Relaxed structures from a DFT study of interstitial H near the interface of amorphous SiO2 on β-Ga2O3(010)

They can include metastable forms and reference structures, such as a clean host or a free molecule. Learned potentials proposed many of the starting structures, and made any amorphous part.

A periodic cell (Ga128HO352Si80, charge -1), relaxed in HSE06:
561
Lattice="9.5114 11.2917 0 -14.9839 11.2917 0 0 0 24.9266" pbc="T T T"
O -1.515 14.401 0.123
O 1.121 3.163 0.151
O -3.548 5.151 0.313
Ga 2.816 5.658 0.318
O -6.231 16.448 0.347
O -2.337 2.752 0.446
O -5.03 14.055 0.432
Ga -5.541 5.103 0.518
Ga -2.5 6.747 0.478
O -4.623 10.516 0.526
Ga -8.279 16.571 0.529
Ga -5.217 18.052 0.488
Ga 0.048 4.557 0.64
O 7.691 10.563 0.552
Ga -2.501 15.849 0.571
Ga -10.862 12.232 0.693
Ga 1.376 12.178 0.677
O -7.651 7.055 0.787
O 4.812 7.152 0.807
O -3.875 8.086 0.768
O -8.247 9.62 0.814
O 4.009 9.719 0.781
O -8.85 12.627 0.83
O 3.368 12.662 0.822
O 2.475 15.507 0.779
O -6.55 19.417 0.782
O 0.309 8.852 0.885
O -9.491 15.357 0.869
O -1.599 17.404 0.905
Ga -6.671 10.406 1
Ga 5.618 10.4 0.989
Ga -2.168 11.236 1.024
Ga -14.419 11.315 1.044
O -12.763 12.022 1.048
O -0.526 11.962 1.021
O -2.193 20.095 0.984
O 0.936 6.023 1.119
Ga 0.157 17.71 1.231
O -1.6 6.806 2.058
Ga 0.459 7.521 2.089
O -4.232 18.126 2.054
O -0.825 4.079 2.248
Ga 2.94 9.548 2.198
Ga -9.339 9.557 2.229
O -2.267 9.812 2.199
O -3.43 15.44 2.174
Ga -2.319 18.758 2.212
O -4.957 21.153 2.204
O -5.344 5.901 2.28
O 1.802 10.966 2.329
O -2.731 12.491 2.325
Ga 1.71 15.123 2.309
Ga -10.514 15.198 2.293
O -7.991 17.278 2.309
O 0.029 1.255 2.37
Ga -2.568 3.384 2.436
O 3.149 5.13 2.397
Ga -6.59 7.229 2.4
Ga 5.669 7.283 2.385
O -5.917 8.952 2.371
O 6.38 9.013 2.396
O -10.458 10.965 2.371
Ga 4.336 12.82 2.404
Ga -7.886 12.876 2.407
O 1.04 13.419 2.381
O -11.169 13.453 2.4
O -7.087 14.527 2.41
O 5.055 14.524 2.395
Ga -5.196 14.705 2.39
O -9.808 7.728 2.516
O 2.303 7.867 2.54
Ga -3.987 9.072 2.487
O -6.63 11.51 2.517
O 5.648 11.531 2.504
Ga -13.057 13.124 2.51
Ga -0.842 13.056 2.479
O 0.422 16.438 2.523
Ga -6.688 20.416 2.497
Ga 2.846 6.475 3.642
Ga 0.229 4.308 3.746
Ga -2.392 6.565 3.702
Ga -1.091 9.906 3.697
Ga -2.439 15.603 3.746
Ga -7.7 15.929 3.704
Ga -5.083 17.884 3.707
Ga -3.807 21.255 3.713
Ga -1.014 0.925 3.815
Ga -5.038 4.594 3.766
O -3.056 4.817 3.786
O -0.045 8.427 3.752
O -8.284 9.656 3.844
O 3.994 9.662 3.832
Ga -3.74 12.178 3.795
O -4.925 13.569 3.839
O -5.701 16.135 3.751
O -2.699 19.811 3.787
O -2.282 2.239 3.874
O 1.549 3.018 3.921
O -7.522 6.948 3.933
O 4.721 6.936 3.902
O -3.669 7.891 3.871
Ga -6.464 10.231 3.938
Ga 5.802 10.247 3.93
O -4.429 10.444 3.88
O 7.853 10.471 3.905
O -12.692 11.721 3.915
O -0.458 11.669 3.892
Ga 1.569 11.946 3.872
Ga -10.658 11.982 3.889
O -8.848 12.624 3.942
O 3.373 12.599 3.933
O -1.199 14.259 3.859
O -9.5 15.306 3.875
O 2.661 15.287 3.899
O -1.86 17.359 3.854
O -6.333 19.222 3.86
O 0.96 5.962 4.011
Ga 0.139 17.627 4.017
H 2.421 4.488 5.156
O -0.732 4.021 5.305
O -1.47 6.694 5.298
Ga 0.379 7.308 5.305
Ga 2.994 9.351 5.329
O -2.055 9.708 5.299
Ga -0.946 12.983 5.35
O -3.41 15.35 5.292
O -7.945 17.013 5.334
O -4.175 18.034 5.305
Ga -2.358 18.66 5.349
O -4.767 21.029 5.31
O -0.048 1.107 5.376
Ga -2.566 3.442 5.373
O 3.208 4.973 5.431
O -5.258 5.703 5.363
Ga -6.477 7.061 5.447
Ga 5.781 7.057 5.398
O -9.89 7.633 5.423
O 2.402 7.575 5.41
O -5.906 8.844 5.391
O 6.364 8.838 5.38
Ga -3.894 9.101 5.384
Ga -9.26 9.393 5.362
O -10.501 10.74 5.404
O 1.747 10.708 5.385
O -2.772 12.372 5.354
Ga -7.812 12.749 5.446
Ga 4.39 12.729 5.444
Ga -13.201 12.98 5.375
O -11.188 13.263 5.402
O 1.03 13.255 5.388
O -7.194 14.49 5.376
O 4.99 14.479 5.384
Ga -5.24 14.744 5.351
Ga -10.405 14.943 5.405
Ga 1.651 15.028 5.428
Ga -6.612 20.413 5.386
O -6.63 11.358 5.465
O 5.606 11.361 5.466
O 0.419 16.402 5.464
O -2.294 2.191 6.837
O 1.544 2.897 6.833
Ga 0.271 4.225 6.82
O -3.041 4.717 6.841
Ga -2.477 6.489 6.822
O -3.669 7.883 6.84
Ga -1.048 9.844 6.838
O -4.986 13.495 6.817
O -1.185 14.157 6.835
Ga -2.393 15.532 6.805
Ga -7.709 15.799 6.845
O -5.726 16.028 6.821
Ga -5.182 17.804 6.83
O -6.377 19.193 6.836
Ga -1.06 0.856 6.88
Ga -5.042 4.48 6.868
O 0.918 5.957 6.906
Ga 2.896 6.333 6.949
O 4.78 6.805 6.921
O 0.119 8.435 6.875
O 3.956 9.531 6.907
O -8.292 9.557 6.925
Ga -6.436 10.114 6.916
Ga 5.805 10.106 6.903
O -4.406 10.389 6.89
O 7.84 10.394 6.894
O -0.437 11.625 6.899
O -12.682 11.658 6.907
Ga -10.698 11.897 6.922
Ga 1.531 11.874 6.903
Ga -3.775 12.139 6.867
O -8.884 12.499 6.928
O 3.339 12.473 6.934
O -1.827 17.289 6.904
O -2.607 19.773 6.914
Ga -3.786 21.168 6.862
O -7.472 6.855 6.975
O -9.551 15.209 6.988
O 2.623 15.196 6.988
Ga 0.181 17.555 6.988
Ga -2.526 3.314 8.334
O -0.692 3.931 8.335
Ga -3.904 9.07 8.342
Ga -13.2 12.984 8.295
Ga -0.95 12.959 8.293
O -7.215 14.369 8.334
O 4.987 14.356 8.347
Ga -5.218 14.617 8.321
O -3.391 15.243 8.313
Ga -6.643 20.364 8.341
O -0.014 0.99 8.393
O 3.165 5.095 8.427
O -5.164 5.659 8.398
O -1.499 6.611 8.387
Ga 0.344 7.22 8.415
O -9.9 7.583 8.435
O 2.337 7.589 8.417
O -5.921 8.806 8.408
O 6.325 8.794 8.389
Ga 2.95 9.35 8.444
O -2.045 9.61 8.38
O -6.678 11.32 8.425
O 5.554 11.306 8.42
O -2.744 12.259 8.388
O -7.867 16.969 8.376
O -4.219 17.926 8.398
Ga -2.376 18.527 8.435
O -4.787 20.927 8.393
Ga -6.426 6.994 8.51
Ga 5.819 6.981 8.469
Ga -9.298 9.347 8.46
O -10.512 10.735 8.487
O 1.724 10.719 8.48
Ga 4.304 12.641 8.482
Ga -7.92 12.664 8.48
O -11.221 13.288 8.469
O 1.015 13.265 8.482
O 0.407 16.361 8.482
Ga -10.536 15.079 8.594
Ga 1.696 15.053 8.618
O -2.165 2.074 9.842
O 1.444 2.752 9.82
O -2.936 4.546 9.764
O -3.729 7.787 9.759
O -4.871 13.379 9.832
O -1.3 14.031 9.818
Ga -2.444 15.456 9.848
O -5.645 15.849 9.753
O -6.456 19.086 9.758
Ga 0.279 4.16 9.852
Ga -4.894 4.341 9.883
O 0.895 5.876 9.92
Ga 2.891 6.277 9.948
Ga -2.541 6.368 9.885
Ga -1.077 9.683 9.942
Ga -6.456 10.124 9.859
Ga 5.787 10.111 9.853
O -4.427 10.344 9.869
O 7.811 10.343 9.864
Ga -3.708 12.017 9.94
Ga 8.529 12.018 9.94
Ga -7.603 15.645 9.863
O -1.843 17.177 9.94
Ga -5.264 17.672 9.889
O -7.464 6.87 10.002
O 4.788 6.865 9.969
O -0.067 8.2 10.013
O -8.313 9.595 9.985
O 3.933 9.585 9.975
O -12.705 11.468 9.976
O -0.462 11.454 9.982
Ga -10.781 11.991 9.96
Ga 1.456 11.969 9.963
O -8.959 12.493 10.002
O 3.276 12.471 10.011
Ga 0.153 17.573 9.982
O -2.794 19.509 10.027
Ga -3.812 20.987 9.951
O -9.448 15.404 10.055
O 2.774 15.389 10.086
O -7.112 14.379 11.221
O 5.118 14.369 11.236
Ga -2.525 3.173 11.306
O 3.491 5.033 11.308
O -9.866 7.539 11.337
O 2.385 7.528 11.313
Ga -4.12 8.74 11.295
Ga -13.217 12.903 11.265
Ga -0.97 12.906 11.267
Ga -5.244 14.472 11.299
Ga -9.674 17.023 11.339
Ga -6.858 20.031 11.295
O -0.646 3.795 11.432
Ga -6.944 5.733 11.367
O -5.014 5.7 11.394
O -2.344 9.566 11.388
O -11.379 13.147 11.41
O 0.866 13.142 11.416
O -3.372 15.097 11.431
O 0.748 16.338 11.352
O -7.742 16.997 11.382
O -5.086 20.866 11.391
O 6.307 9.15 11.496
O -5.937 9.159 11.502
O -6.83 11.409 11.481
O 5.411 11.399 11.486
O 0.059 0.805 11.595
Ga 0.591 7.131 11.635
Ga -9.185 9.193 11.59
Ga 3.064 9.181 11.579
O -2.671 12.091 11.598
Ga -7.994 12.846 11.553
Ga 4.242 12.83 11.56
O -2.399 6.152 11.692
O -5.129 17.451 11.695
Ga -2.149 18.43 11.652
O -10.639 10.349 11.837
O 1.612 10.342 11.828
Ga -11.537 14.791 12.18
Ga 0.717 14.784 12.19
O 1.644 3.134 12.549
Si -3.833 6.23 12.472
Si -2.251 10.746 12.496
Si -6.567 17.524 12.469
Si -4.995 22.046 12.498
Si -6.687 10.173 12.57
Si 5.558 10.16 12.569
O -1.09 14.428 12.552
O -0.055 8.462 12.711
O -2.804 19.764 12.721
Si 0.301 4.105 12.778
O 0.605 5.651 12.755
O -4.115 7.76 12.824
Si -2.43 15.403 12.781
O -2.132 16.95 12.771
O -6.851 19.053 12.824
O -2.429 2.313 12.906
O -12.963 11.048 12.871
O -0.71 11.035 12.875
O -5.155 13.605 12.897
O 4.159 9.534 12.974
O -8.086 9.553 12.979
Si -11.721 9.918 12.99
Si 0.535 9.909 12.986
O -9.066 12.849 12.98
O 3.18 12.842 12.995
O 5.074 6.25 13.097
O -7.158 6.261 13.122
O -3.213 10.429 13.707
O -10.384 15.043 13.715
O 1.874 15.046 13.724
O -5.951 21.728 13.713
O -3.748 5.289 13.776
O 6.436 10.64 13.81
O -5.81 10.662 13.806
O -6.482 16.579 13.769
O -0.379 3.454 14.083
O -3.114 14.751 14.084
Si -9.246 13.838 14.189
Si 3.005 13.836 14.201
Si -1.721 2.562 14.311
Si -4.452 13.854 14.305
Si -10.435 16.685 14.309
Si 1.817 16.687 14.323
O -11.224 9.967 14.526
O 1.038 9.957 14.521
O -7.898 14.572 14.582
O 4.351 14.571 14.597
Si -4.462 10.88 14.653
Si 7.779 10.876 14.661
O 3.01 5.536 14.813
O 0.27 16.819 14.805
O -1.457 1.125 15.027
Si -3.952 4.268 14.999
O -4.18 12.418 15.023
Si -6.689 15.556 14.99
O -2.644 3.412 15.319
O -5.384 14.696 15.311
O -9.904 13.105 15.439
O 2.34 13.106 15.448
O -6.712 5.466 15.573
O 1.292 7.479 15.616
O -9.445 16.744 15.551
O -1.459 18.769 15.598
Si -11.028 9.093 15.866
Si 1.239 9.097 15.869
O -4.582 9.936 15.938
O 7.669 9.942 15.954
Si 2.339 6.319 16.082
Si -0.415 17.605 16.063
O -4.305 5.015 16.376
O -7.042 16.301 16.368
O -7.943 18.717 16.402
O -5.191 7.431 16.456
O -7.106 9.22 16.515
O -9.622 9.54 16.515
O 2.65 9.546 16.508
O 5.168 9.248 16.602
Si -8.35 17.192 16.648
Si -5.61 5.904 16.669
O -8.672 7.092 16.737
O 3.597 7.103 16.749
Si 6.733 8.944 16.806
Si -5.543 8.958 16.785
O -12.145 9.455 16.975
O 0.124 9.466 16.977
Si -10.341 13.302 16.967
Si 1.896 13.299 16.973
O 1.652 5.255 17.118
O -11.859 12.771 17.06
O 0.376 12.775 17.06
O -1.104 16.541 17.097
Si -8.456 8.644 17.16
Si 3.799 8.655 17.189
O -10.267 14.862 17.395
O 1.976 14.858 17.408
O -9.384 12.478 17.973
O 2.842 12.466 17.981
O -6.138 5.601 18.17
O -8.876 16.9 18.152
O 0.824 1.853 18.303
O -1.92 13.153 18.305
O -1.706 2.061 18.355
O 6.982 9.084 18.374
O -5.381 9.186 18.353
O -4.443 13.413 18.387
O 8.83 10.913 18.485
O -3.465 10.95 18.473
Si -12.635 12.678 18.472
Si -0.398 12.674 18.472
O -6.99 13.283 18.544
O 5.253 13.251 18.503
Si -12.28 9.665 18.578
Si -0.046 9.659 18.579
Si -1.634 16.748 18.64
O -0.503 5.353 18.74
Si 1.105 5.452 18.659
Si -9.705 15.636 18.72
Si 2.55 15.623 18.732
O -3.242 16.665 18.735
O -8.545 8.626 18.781
O 3.678 8.638 18.803
Si -0.489 1.172 18.915
Si -3.24 12.491 18.922
O -1.126 18.239 18.947
O 1.604 6.941 18.979
O -1.23 8.661 18.991
O -12.69 11.163 18.969
O -0.459 11.159 18.965
O -3.927 19.949 19.034
Si -2.961 2.616 19.196
Si -8.457 13.041 19.179
Si 3.796 13.023 19.168
Si -5.699 13.955 19.236
O -2.829 4.217 19.282
O -5.567 15.558 19.33
O -10.926 9.424 19.422
Si 7.864 9.948 19.377
Si -4.441 9.986 19.354
O 1.287 9.407 19.452
O -11.862 13.621 19.517
O 0.375 13.616 19.52
Si -9.887 8.204 19.599
Si 2.348 8.203 19.634
O 3.38 14.536 19.592
O -8.888 14.551 19.596
O -10.886 16.102 19.705
O 1.377 16.085 19.729
O 1.617 4.422 19.806
Si -1.702 5.238 19.824
O -1.111 15.724 19.787
Si -4.401 16.543 19.861
O -2.473 6.627 19.993
O -5.134 17.939 20.119
Si -2.188 8.186 20.182
O -3.604 8.919 20.188
Si 3.008 3.751 20.3
Si 0.264 15.036 20.301
Si -4.853 19.504 20.261
O -6.27 20.232 20.274
O 6.939 10.821 20.363
O -5.327 10.853 20.381
O -8.557 12.032 20.419
O 3.717 12.022 20.413
O -0.557 1.152 20.548
O -3.295 12.452 20.555
O 6.559 13.382 20.726
O -5.68 13.421 20.763
O -9.593 7.822 21.122
O 2.677 7.826 21.146
Si 7.467 12.126 21.194
Si -4.782 12.151 21.208
O -1.065 4.873 21.282
O -3.7 16.122 21.27
O -1.506 8.534 21.589
O -4.139 19.9 21.647
Si -9.253 11.681 21.846
Si 3.01 11.688 21.839
O 1.503 12.255 21.82
O -10.763 12.237 21.856
O -11.734 14.709 21.857
O 0.479 14.706 21.865
O -9.042 10.107 22.126
O 3.204 10.124 22.13
Si -9.382 8.586 22.526
Si 2.902 8.595 22.553
Si -1.204 4.214 22.735
O -4.885 11.893 22.745
O 7.373 11.884 22.734
Si -3.851 15.524 22.749
O -0.262 2.908 22.813
Si -11.546 13.337 22.787
Si 0.696 13.312 22.771
O -2.999 14.157 22.848
O -2.775 3.785 22.916
O -8.444 12.477 22.982
O 3.809 12.516 22.967
O -13.076 12.809 22.995
O -0.828 12.755 22.958
O -5.435 15.195 22.954
Si -1.893 8.728 23.129
O -8.154 7.754 23.223
O 4.187 7.855 23.217
Si -4.574 20.034 23.183
O -3.435 9.316 23.347
O 1.555 8.443 23.433
O -10.698 8.45 23.447
O -6.097 20.653 23.37
O -1.899 7.316 23.849
O -0.835 9.763 23.754
O -4.62 18.593 23.848
Si 0.742 2.175 23.854
Si -1.971 13.406 23.85
O -3.543 21.023 23.923
O -5.893 6.269 24.038
O -8.536 17.637 23.978
O -0.983 4.992 24.135
O -3.501 16.349 24.086
Si -6.951 7.443 24.223
O -10.901 13.534 24.221
O 1.329 13.503 24.209
Si 5.363 7.512 24.251
O -6.023 8.818 24.281
O 6.296 8.911 24.27
O -7.449 14.412 24.336
Si -3.258 3.749 24.436
Si 0.677 9.462 24.39
O 1.534 10.79 24.433
Si -7.953 12.867 24.422
Si 4.281 12.873 24.423
O 4.739 14.455 24.404
Si -5.984 15.051 24.442
O -0.15 0.937 24.517
Si -11.512 9.461 24.471
O -10.686 10.805 24.486
O -2.882 12.184 24.518
Ga -4.778 12.274 24.476
Ga 7.466 12.287 24.464
Si -4.449 9.124 24.561
Si -7.124 20.465 24.573
O -6.63 11.949 24.781
O 5.615 11.973 24.772
